Crystal	Case	Theory	Remark	Result
dissociation step *CH₃N(CH₃)CHC → *N(CH₃)₂ + *CHC on the (110) facet of NiAl terminated by both Al and Ni	-	rev-vdW-DF2	not checked against measurements	reaction energy (each species adsorbed separately) 0.55 eV
amorphous Al₂O₃ with 7.2 OH/nm²	reaction O-[C3H9Si]* + Hf(NMe2)4 → O-Hf(NMe2)3* + [C3H9Si]NMe2 (Hf(NMe2)4 = tetrakis(dimethylamido)hafnium) at a full inhibitor layer of (dimethylamino)trimethylsilane (bound by SiMe3(NMe2) + H* → SiC3H9* + C2H7N; 2.7 per nm²), cell footprint 1.11 nm²	HSE06-D3(BJ)//r²SCAN+rVV10	not checked against measurements; one patch of a glass that a learned potential made; the slab has a lower form	reaction energy (from the separated reactants to the adsorbed products) 0.13 eV; reaction energy (from the separated reactants to the separated products) -0.26 eV
CCHCHCHCC* + O* → CCHCCHCC* + OH* step on the (10-15) surface of Ru	-	rev-vdW-DF2	not checked against measurements	reaction energy (each species adsorbed separately) 0.92 eV
elementary step BNB* + * → BN* + B* on Ir(111)	-	optB88-vdW//rev-vdW-DF2	not checked against measurements	reaction energy (each species adsorbed separately) 1.00 eV
SiClOC(CH₃)(CHC(CH₃)(O))(ads) → SiOC(CH₃)(CHC(CH₃)(O))(ads) + Cl(ads) on NiSi₂(111) (Si-terminated)	-	optB88-vdW//rev-vdW-DF2	not checked against measurements	reaction energy (each species adsorbed separately) -0.07 eV
bare Cu(111)	reaction Ru(tmm)(CO)3 → Ru(tmm)(CO)2* + CO* (Ru(tmm)(CO)3 = tricarbonyl(trimethylenemethane)ruthenium) at a full inhibitor layer of methanesulfonic acid (bound by MeSO3H → CH3SO3* + ½ H2; 5.4 per nm²), less one molecule per cell,, 1.48 nm² cell	r²SCAN+rVV10	not checked against measurements; the inhibitors move aside, over an unknown barrier; the reference layer relaxed to a lower form	reaction energy (from the separated reactants to the adsorbed products) 0.25 eV
amorphous HfO₂ with 6.7 OH/nm²	reaction [C6H5S]* + HfCl4 → Cl* + [C6H5S]HfCl3 at a full inhibitor layer of benzenethiol (bound by PhSH + OH* → C6H5S* + H2O; 4.2 per nm²), cell footprint 1.19 nm²	optB88-vdW//r²SCAN+rVV10	not checked against measurements; in the adsorbed product the ligand only bridges to the surface; one patch of a glass that a learned potential made; other bonds change too	reaction energy (from the separated reactants to the adsorbed products) -0.77 eV
the reaction MoCl* → Mo* + Cl* on Mo(321) precovered with 16.2 Si per nm²	1.11 nm² cell	optB88-vdW//rev-vdW-DF2	this method puts whole depositions too far uphill; the surface itself rearranges; the layer rearranges into a higher form than its reference, and a lower one may exist	reaction energy (each species adsorbed separately) 0.19 eV
the reaction Mo(NH)I3* + H* → Mo(NH)I2* + HI* on Mo/N-terminated β-Mo2N(001)	-	rev-vdW-DF2	this method puts whole depositions too far uphill; the program warned about an electronic state	reaction energy (each species adsorbed separately) 1.75 eV
clean Si(001)-(2×1) modelled with a four-dimer supercell	reaction SiH2Cl2(g) → SiH2Cl* + Cl* (dissociative adsorption; the two halves go to facing atoms of two dimer rows) at whichever two nearby dimer atoms give the lowest path (bare Si and bare Si), cell cross-section 1.18 nm² parallel to the surface	rev-vdW-DF2//r²SCAN+rVV10	not checked against measurements; a state with two lone dangling bonds may have a lower, spin-polarized form; its electronic state is in doubt	reaction energy (from the separated reactants to the product) -1.71 eV
SiFI₃(ads) → SiI₃(ads) + F(ads) on Si-terminated CoSi₂(111)	-	r²SCAN+rVV10//rev-vdW-DF2	not checked against measurements	reaction energy (each species adsorbed separately) -0.92 eV
pristine (100) surface of TiN	reaction MoO2Cl2 → MoO2Cl* + Cl* at a full inhibitor layer of benzotriazole (bound by benzotriazole → C6H4N3* + ½ H2; 5.0 per nm²), cell footprint 1.78 nm²	r²SCAN+rVV10	not checked against measurements	reaction energy (from the separated reactants to the adsorbed products) 0.63 eV
the reaction CHNH2* → CNH2* + H* on Si-terminated C54-TiSi2(111)	-	r²SCAN+rVV10//rev-vdW-DF2	not checked against measurements	reaction energy (each species adsorbed separately) 0.37 eV
SiOCH, modeled as methylated amorphous SiO₂ with 2.8 Si-CH₃ and 1.4 OH per nm²	reaction O-H* + SiH3(nBu) → O-SiH2(nBu)* + H2 (SiH3(nBu) = butylsilane), cell footprint 1.45 nm²	HSE06-D3(BJ)//r²SCAN+rVV10	not checked against measurements; one patch of a glass that a learned potential made; the slab may have a lower form	reaction energy (from the separated reactants to the adsorbed products) -1.42 eV; reaction energy (from the separated reactants to the separated products) -1.35 eV; desorption energy of the gaseous product 0.07 eV
surface reaction Ru(CH₂C(CH)CH₂)(CO)₃(ads) → Ru(CO)₃(ads) + CH₂C(CH)CH₂(ads) on Al-terminated RuAl(100)	-	optB88-vdW//rev-vdW-DF2	this method puts whole depositions too far uphill	reaction energy (each species adsorbed separately) -0.77 eV
W(110) (clean surface)	reaction AlCl3 → AlCl2* + Cl* at a full inhibitor layer of (dimethylamino)trimethylsilane (bound by SiMe3(NMe2) → SiC5H14N* + ½ H2; 2.0 per nm²), cell footprint 1.48 nm²	optB88-vdW//r²SCAN+rVV10	not checked against measurements; other bonds change too; the inhibitors move aside, over an unknown barrier	reaction energy (from the separated reactants to the adsorbed products) -2.09 eV
Al(N(CH₃)₂)F* → Al(N(CH₃)₂)* + F* on the Al/Rh-terminated RhAl(110) surface	-	optB88-vdW//rev-vdW-DF2	this method puts whole depositions too far uphill	reaction energy (each species adsorbed separately) 1.04 eV
disordered RuO2 layer on Ru(0001), with 3.8 OH per nm² (a model of ruthenium's native oxide)	reaction [C4H12NSi]* + Ru(tmm)(CO)3 → [C4H12NSi]Ru(tmm)(CO)2* + CO (Ru(tmm)(CO)3 = tricarbonyl(trimethylenemethane)ruthenium) at a full inhibitor layer of bis(dimethylamino)dimethylsilane (bound by SiMe2(NMe2)2 + H* → SiC4H12N* + C2H7N; 1.9 per nm²), less one molecule per cell,, 1.57 nm² cell	rev-vdW-DF2//r²SCAN+rVV10	not checked against measurements; its electronic state is in doubt; one patch of a glass that a learned potential made	reaction energy (from the separated reactants to the adsorbed products) 0.89 eV
bare (010) surface of β-Ga₂O₃	ligand transfer O* + MoF6 → O-MoF5* + F*, which hands F to a top Ga atom (originally bonded to 3 O), simulation cell with a 1.37 nm² cross-section parallel to the surface	HSE06-D3(BJ)//r²SCAN+rVV10	not checked against measurements; the surface is metastable, as it has a lower form	reaction energy (from the separated reactants to the product) -2.47 eV
hydroxylated m-ZrO₂(-111) with 4.5 bridging OH/nm²	reaction Ru(chd)(CO)3 → Ru(chd)(CO)2* + CO (Ru(chd)(CO)3 = tricarbonyl(1,3-cyclohexadiene)ruthenium), cell footprint 1.33 nm²	rev-vdW-DF2//r²SCAN+rVV10	not checked against measurements	reaction energy (from the separated reactants to the adsorbed products) 0.19 eV; reaction energy (from the separated reactants to the separated products) 0.48 eV; desorption energy of the gaseous product 0.29 eV
cyclo[CH₂CHCHCHCH₂CHCHCH]* → cyclo[CH₂CHCHCHCHCHCHCH]* + H* on Al-terminated θ-CuAl₂(001)	-	optB88-vdW//rev-vdW-DF2	not checked against measurements	reaction energy (each species adsorbed separately) 0.35 eV
non-crystalline Si₃N₄ with areal densities of 4.3 fluorine atoms/nm² and 4.3 NH groups/nm²	etch step (*N)SiF3 + HF(g) + NH3(g) → *NH + NH3(g) + SiF4(g) (HF breaking the last Si-N back bond, with NH3 as the proton's relay; once the site has reacted with 2 HF), Si site with initial Si-F bond lengths of 1.57, 1.58 and 1.58 Å and Si-N of 1.67 Å, cleavage of the 1.67 Å bond, 1.16 nm² surface cell	RPBE//r²SCAN+rVV10	not checked against measurements; its edge-sharing tetrahedra may be unusually reactive; one patch of a glass that a learned potential made; one site of one small amorphous model; the surface is metastable, as it has a lower form	reaction energy (from the separated reactants to the separated products) -0.82 eV; reaction energy (from the separated reactants to the adsorbed products, before desorption) -0.77 eV; desorption energy of both gaseous products -0.05 eV
Al(CH₃)₂F(ads) → Al(CH₃)₂(ads) + F(ads) on Al-terminated Al₃Ti(110)	-	rev-vdW-DF2	this method puts whole depositions too far uphill	reaction energy (each species adsorbed separately) 0.39 eV
H-passivated In₀.₅Ga₀.₅P(001) with a 2×2 reconstruction	reaction H(g) + H* → H2(g) (abstraction by a radical) at a surface P atom, one hydrogen bonded to each dimer, in-plane cell area 1.28 nm²	RPBE//r²SCAN+rVV10	not checked against measurements; one random arrangement of the alloy	reaction energy (from the separated reactants to the separated products) -1.40 eV
the reaction Pt(CH3)2(CO)2* → Pt(CH2)(CH3)(CO)2* + H* on Si-terminated PtSi(011) (axes b < a < c)	-	RPBE//rev-vdW-DF2	this method puts whole depositions too far uphill	reaction energy (each species adsorbed separately) -0.79 eV
SiCl₃* → SiCl₂* + Cl* step on the Si-terminated IrSi(011) slab (axes b < a < c)	-	rev-vdW-DF2	not checked against measurements	reaction energy (each species adsorbed separately) -0.67 eV
otherwise adsorbate-free Si₀.₅Ge₀.₅(001) 2×1 surface, epitaxially strained to Si (−2.0%)	reaction PH* → P* + H* (decomposition of an adsorbed fragment; the group's H moves to a surface Si atom that is two bonds from its site) bridging the two atoms of one dimer (Si and Si), cell cross-section 2.36 nm² parallel to the surface	HSE06-D3(BJ)//r²SCAN+rVV10	not checked against measurements; one random arrangement of the alloy; the path was followed in a higher electronic state	reaction energy 0.09 eV
amorphous MoO3 with 4.1 OH per nm² (a model of molybdenum's native oxide)	reaction MoCp2H2 → MoH(C5H5)2* + H* (MoCp2H2 = bis(cyclopentadienyl)dihydridomolybdenum), 1.46 nm² cell	rev-vdW-DF2//r²SCAN+rVV10	not checked against measurements; one patch of a glass that a learned potential made	reaction energy (from the separated reactants to the adsorbed products) -0.81 eV
H atom transfer from adsorbed HCN to the Si-terminated (112) surface of tetragonal MoSi₂, leaving CN*	-	RPBE//rev-vdW-DF2	not checked against measurements; the surface itself rearranges	reaction energy (each species adsorbed separately) -0.28 eV
a-GeS₂	reaction S-S + HF → S-F + H-S of one molecule with one S-S bond, at one 2.05 Å bond picked for a low transition state and as typical, with the attacked S bonded to 1 S and 1 Ge, and the leaving S to 1 S and 1 Ge at an angle of 100° to the bond	r²SCAN+rVV10	this method missed its lab check on reaction energies; a learned potential made the glass	reaction energy (from the free gas and the empty glass, negative if favourable) 1.22 eV
elementary step CH₂C(C)O* + * → CHC(C)O* + H* on Rh(211)	-	rev-vdW-DF2	not checked against measurements	reaction energy (each species adsorbed separately) 0.10 eV
hybrid organosilica glass (SiCOH) with CH₂ substituted for one in four bridging oxygens (simulation cell Si₃₂C₁₆O₄₈H₃₂)	reaction Si-O + H2 → Si-H + H-O of one molecule with one Si-O bond, typical-bond average, N = 3	PBE0-D3(BJ) on r²SCAN+rVV10 geometries	the same calculation in r2SCAN+rVV10 missed its lab check on reaction energies; the glass is a bond-switching model	reaction energy (from the free gas and the empty glass, negative if favourable) 1.69 eV